First-principles data

According to r2SCAN+rVV10, glassy Zn₀.₆₇Sn₀.₃₃O₁.₃₃ (remark: a learned potential made the glass) has an electronic dielectric constant of 4.30 and a static dielectric constant of 14.7.
According to r2SCAN+rVV10, glassy Ti₀.₈₅Pb₀.₁₅O₁.₈₅ (remark: a learned potential made the glass) has an electronic dielectric constant of 5.47 and a static dielectric constant of 33.2.
According to r2SCAN+rVV10, glassy Al₀.₄₉Si₀.₃₂P₀.₁₉O₁.₈₅ (remark: a learned potential made the glass) has an electronic dielectric constant of 2.35 and a static dielectric constant of 5.28.
According to r2SCAN+rVV10, glassy Ge₄₇S₃₀Te₂₃ (remark: a learned potential made the glass) has an electronic dielectric constant of 12.2 and a static dielectric constant of 28.4.
At the r2SCAN+rVV10 level, amorphous Hf44Zr35Y21 oxynitride with 8% N (remark: a learned potential made the glass) shows an electronic dielectric constant of 4.65 and a static dielectric constant of 23.0.
At the r2SCAN+rVV10 level, glassy As₂₆Se₃₄Te₄₀ (remark: a learned potential made the glass) shows an electronic dielectric constant of 12.5 and a static dielectric constant of 23.3.
At the r2SCAN+rVV10 level, glassy Se₉₃Sn₇ (remark: a learned potential made the glass) shows an electronic dielectric constant of 7.63 and a static dielectric constant of 10.0.
According to r2SCAN+rVV10, amorphous Hf57Zr23Ta15Si5 oxide (remark: a learned potential made the glass) has an electronic dielectric constant of 4.46 and a static dielectric constant of 21.8.
At the r2SCAN+rVV10 level, amorphous Si73Al27 oxynitride with 21% N (remark: a learned potential made the glass) shows an electronic dielectric constant of 2.69 and a static dielectric constant of 5.80.
According to r2SCAN+rVV10, glassy Ge₃₀Se₃₆Te₃₄ (remark: a learned potential made the glass) has an electronic dielectric constant of 10.4 and a static dielectric constant of 16.9.
At the r2SCAN+rVV10 level, glassy Ti₀.₆₇Nb₀.₂₇Ta₀.₀₆O₂.₁₆₅ (remark: a learned potential made the glass) shows an electronic dielectric constant of 5.18 and a static dielectric constant of 29.9.
According to r2SCAN+rVV10, glassy Si₀.₆₉P₀.₂₁Al₀.₁O₂.₀₅₅ (remark: a learned potential made the glass) has an electronic dielectric constant of 2.20 and a static dielectric constant of 4.24.
According to r2SCAN+rVV10, glassy In₀.₈₈W₀.₁₂O₁.₆₈ (remark: a learned potential made the glass) has an electronic dielectric constant of 4.43 and a static dielectric constant of 17.5.
According to r2SCAN+rVV10, glassy B₀.₅₈N₀.₂₉C₀.₀₈H₀.₀₅ (ρ = 2.771 g/cm³) (remark: a learned potential made the glass) has an electronic dielectric constant of 8.22 and a static dielectric constant of 13.0.
According to r2SCAN+rVV10, glassy La₀.₆₁Si₀.₂Hf₀.₁₄Ta₀.₀₅O₁.₇₂ (remark: a learned potential made the glass) has an electronic dielectric constant of 3.88 and a static dielectric constant of 20.1.
According to r2SCAN+rVV10, amorphous Zr58Hf42 oxynitride with 30% N (remark: a learned potential made the glass) has an electronic dielectric constant of 5.69 and a static dielectric constant of 26.0.
At the r2SCAN+rVV10 level, glassy Hf₀.₅₆Y₀.₃₄Ta₀.₁O₁.₈₈ (remark: a learned potential made the glass) shows an electronic dielectric constant of 4.21 and a static dielectric constant of 20.6.
At the r2SCAN+rVV10 level, glassy Si₀.₂₈Sr₀.₂₆Al₀.₂₃Zr₀.₂₃O₁.₆₂₅ (remark: a learned potential made the glass) shows an electronic dielectric constant of 3.03 and a static dielectric constant of 10.7.
At the r2SCAN+rVV10 level, amorphous Si90Sr10 oxide (remark: a learned potential made the glass) shows an electronic dielectric constant of 2.22 and a static dielectric constant of 4.71.
At the r2SCAN+rVV10 level, an amorphous solid of 50.4% CaO, 27.3% Al2O3, 9.2% BaO, 2.2% Y2O3, 4.8% B2O3, 6.2% MgO by moles (remark: a learned potential made the glass) shows an electronic dielectric constant of 2.97 and a static dielectric constant of 11.1.
According to r2SCAN+rVV10, glassy S₃₄Sb₅Se₆₁ (remark: a learned potential made the glass) has an electronic dielectric constant of 6.82 and a static dielectric constant of 8.09.
According to r2SCAN+rVV10, glassy Si₀.₄Al₀.₃P₀.₃O₂ (remark: a learned potential made the glass) has an electronic dielectric constant of 2.29 and a static dielectric constant of 4.53.
According to r2SCAN+rVV10, glassy Ge₂₈Se₇₂ (remark: a learned potential made the glass) has an electronic dielectric constant of 6.31 and a static dielectric constant of 8.89.
According to r2SCAN+rVV10, glassy Ge₃₈Se₅₇Sn₅ (remark: a learned potential made the glass) has an electronic dielectric constant of 9.31 and a static dielectric constant of 19.4.
At the r2SCAN+rVV10 level, glassy Sn₀.₂₉In₀.₂₈Zn₀.₂₅Ga₀.₁₈O₁.₅₂ (remark: a learned potential made the glass) shows an electronic dielectric constant of 4.21 and a static dielectric constant of 15.0.
According to r2SCAN+rVV10, glassy Ge₅In₆Se₈₉ (remark: a learned potential made the glass) has an electronic dielectric constant of 8.09 and a static dielectric constant of 11.6.
According to r2SCAN+rVV10, glassy Ge₄₂P₈Se₃₁Te₁₉ (remark: a learned potential made the glass) has an electronic dielectric constant of 13.0 and a static dielectric constant of 22.9.
According to r2SCAN+rVV10, glassy Si₀.₄₁Ca₀.₂₅B₀.₁₉Al₀.₁₅O₁.₅₈ (remark: a learned potential made the glass) has an electronic dielectric constant of 2.46 and a static dielectric constant of 6.96.
At the r2SCAN+rVV10 level, glassy Hf₀.₆₇Nb₀.₃₃O₂.₁₆₅ (remark: a learned potential made the glass) shows an electronic dielectric constant of 4.52 and a static dielectric constant of 20.9.
According to r2SCAN+rVV10, glassy Al₀.₅₂Ti₀.₂₆Zr₀.₁₃Bi₀.₀₉O₁.₆₉₅ (remark: a learned potential made the glass) has an electronic dielectric constant of 4.01 and a static dielectric constant of 16.7.
According to r2SCAN+rVV10, amorphous Ge24Ga12Se64 (remark: a learned potential made the glass) has an electronic dielectric constant of 6.35 and a static dielectric constant of 10.7.
According to r2SCAN+rVV10, glassy Ta₀.₅₂Ti₀.₂₁Nb₀.₀₇Te₀.₂O₂.₂₉₅ (remark: a learned potential made the glass) has an electronic dielectric constant of 4.66 and a static dielectric constant of 24.0.